Crystal	Space group	Theory	Mean formation energy of a set of vacancies [eV]
trigonal Mn<sub>2</sub>Co<sub>3</sub>Ge	P-3m1, trigonal	DFT-r2SCAN	1.14
rhombohedral Fe<sub>3</sub>Co<sub>3</sub>Si<sub>2</sub>	R3m, rhombohedral	DFT-r2SCAN	1.03
orthorhombic YNiSi<sub>2</sub>	Cmcm, orthorhombic	DFT-r2SCAN	1.80
LiLaAl	Imma	DFT-r2SCAN	1.36
orthorhombic La<sub>2</sub>Zn<sub>5</sub>Al	Amm2, orthorhombic	DFT-r2SCAN	1.25
monoclinic Ho<sub>2</sub>Ta<sub>3</sub>Ge<sub>4</sub>	P2<sub>1</sub>/c, monoclinic	DFT-r2SCAN	2.40
orthorhombic HfZnAl	Cmmm, orthorhombic	DFT-r2SCAN	2.00
orthorhombic CaNi<sub>6</sub>Zn<sub>6</sub>	Immm, orthorhombic	DFT-r2SCAN	1.10
hexagonal Ti<sub>3</sub>Cr<sub>2</sub>Ge<sub>3</sub>	P6<sub>3</sub>/mcm, hexagonal	DFT-r2SCAN	1.25
triclinic Mn<sub>2</sub>Al<sub>13</sub>	P-1, triclinic	DFT-r2SCAN	0.83
YMn₆Ge₆	P6/mmm	DFT-r2SCAN	1.78
tetragonal Sc<sub>2</sub>CoZn	P4/mmm, tetragonal	DFT-r2SCAN	1.52
Th2NiSi3	Fmmm	DFT-r2SCAN	2.11
orthorhombic TaMnAl	Cmcm, orthorhombic	DFT-r2SCAN	2.58
ScNi2	Fd-3m	DFT-r2SCAN	1.57
orthorhombic Ti<sub>2</sub>AlSi<sub>3</sub>	Amm2, orthorhombic	DFT-r2SCAN	1.80